Simulation summary

## boron nitride (No. 216), B(N) defect, defect charge +4, point group C3v
RPBE at r2SCAN's lattice results
mean B–N distance (defect B to 3 N neighbours): 1.589 Å

## C_N (inner site) in free-standing monolayer MoSi2N4
HSE06 hybrid DFT results
stable defect charge q (E_F = midgap): -1 e
upper limit of the stable charge-state range: 0.00 e
lowest stable charge state: -1 e

## fluorite calcium fluoride, Ti diffusing interstitially, path: the lowest for long-range travel, charge +2
r2SCAN meta-GGA results
remark: the supercell may bias an open shell's anisotropy; not checked against measurements
biaxial strain sensitivity of the activation energy for migration, (001) plane, tension positive, signed minimum over orientations: -139 meV/%
strain derivative of the migration barrier for biaxial strain in the (001) plane (tensile positive), maximum over orientations: -52 meV/%
smallest signed change in migration barrier per unit tensile strain over all orientations, uniaxial stress along [110]: -104 meV/%
maximum strain derivative of the migration barrier over orientations, uniaxial stress along [110] (tensile strain positive): 59 meV/%

## Ga-Zn-O in the amorphous phase (Ga:Zn at. ratio 1:2), Ga atom (bonded to 4 O; 2.80 Å from the defect) at interstitial H (charge -1; as a hydroxyl; nearest metals Ga at 2.4 Å, Ga at 2.5 Å, Zn at 2.8 Å, Ga at 2.8 Å and Zn at 3.3 Å)
HSE06 on r2SCAN geometries results
remark: such values missed their lab check; a learned potential made the glass; it may ionize in a larger cell; metals trap two of the electrons, and in HSE06 such forms are almost never as stable as charge +1; includes a lasting rearrangement of the glass
NQCC C_Q for Ga-71: -20.1 MHz

## the gas-phase oxygen transfer PtCl2(CO)2 + N2O → PtOCl2(CO)2 + N2
ωB97M-V//ωB97X-D3(BJ) results
Eckart transmission coefficient κ at 100 °C (highest TS, triplet pathway): 1.4
Eckart transmission coefficient κ at 200 °C (highest TS, triplet pathway): 1.2
Eckart transmission coefficient κ at 300 °C (highest TS, triplet pathway): 1.2
Eckart transmission coefficient κ at 400 °C (highest TS, triplet pathway): 1.1

## theta-aluminum oxide (No. 12), Si(Al)–H(i) center, charge 0, C1 symmetry, local vibrational mode: the 2nd highest of 3
PBEsol at r2SCAN's lattice results
ω_harm: 1676 1/cm

## otherwise hydrogen-covered GaN(0001) surface, reaction H2O(g) + CH3* → OH* + CH4(g) (exchange with a surface group; the molecule's H atom bonds to the surface group's C atom, and the rest of the molecule stays on the surface) at a surface Ga atom, three-quarters of the surface atoms H-terminated, an adjacent Ga among them, A = 1.05 nm² per cell
RPBE//r2SCAN+rVV10 results
remark: not checked against measurements
binding energy before reaction (negative if bound): -0.68 eV
energy change on going from the separated reactants to the separated products: -0.61 eV
E(adsorbed products) − E(separated reactants), before desorption: -0.40 eV
product desorption energy: -0.21 eV

## H/Ru(0001) (1 ML, fcc hollow), N atom (in C16H41HfN4, which has no bond to the surface; bonded to 2 C and Hf; one of 3 alike) of reacted Hf(NEt2)4 (turned into C16H41HfN4 (with H from the slab, with no bond to the surface)), adsorbed at a surface density of 0.63 × 10¹⁴ per cm²
r2SCAN ΔSCF on r2SCAN+rVV10 geometries results
remark: not checked against measurements; other products may be lower; the hole is probably overscreened in this small cell
core-level N 1s binding-energy shift (relative to N bonded to 2 C and Hf in gaseous Hf(NEt2)4, after adding the adsorbate-free surface's work function): 1.06 eV
final-state (screening) part of the N 1s shift (relative to N bonded to 2 C and Hf in gaseous Hf(NEt2)4, after adding the adsorbate-free surface's work function): -1.18 eV

## gas-phase protolysis Pt(CH3)2(cod) + (CH3)2NNH2 → Pt(CH3N(CH3)NH)(CH3)(cod) + CH4, cod: 1,5-cyclooctadiene
r2SCAN-D4//ωB97X-D3(BJ) results
remark: the same calculation in ωB97M-V missed its lab check on transition metals' reaction enthalpies
heat of reaction ΔH at 298 K: -49.3 kJ mol⁻¹

## cyclo[CH2CH2CH2CHCH] adsorbed on Al/Ru-terminated RuAl(110)
r2SCAN+rVV10//rev-vdW-DF2 results
remark: the same calculation in rev-vdW-DF2 missed its lab check on binding energies; the slab's lower magnetic state isn't used
harmonic Gibbs free energy of adsorption at 10 Pa and 200 °C: -0.28 eV
harmonic Gibbs free energy of adsorption at 10 Pa and 300 °C: -0.01 eV
harmonic Gibbs free energy of adsorption at 10 Pa and 400 °C: 0.26 eV

## In-Zn-O in the amorphous phase (In:Zn at. ratio 1:3), H atom (of a hydroxyl; nearest O at 0.979 and 1.96 Å; its O has Zn at 2.06 Å (which has 4 O), Zn at 2.07 Å (4 O), In at 2.18 Å (6 O)) at interstitial H (charge +1; as a hydroxyl; nearest metals Zn at 2.3 Å, Zn at 2.5 Å, Zn at 2.5 Å, Zn at 2.5 Å and In at 2.6 Å)
HSE06 on r2SCAN geometries results
remark: such values missed their lab check, which had only other elements; a learned potential made the glass
NQCC C_Q for ²H: 0.253 MHz
electric field gradient asymmetry parameter: 0.05

## InAlP2 (P-4m2), interstitial H
DD-RSH-CAM results
remark: a lower state may be missing; this method missed its lab check
max. stable charge state q: 1 e
minimum stable charge state: -1 e